Mn2HgSi (P4/mmm, no. 123) was studied in DFT-PBE, where its lowest optical phonon at the zone centre (negative if imaginary) equals 77.00 cm⁻¹.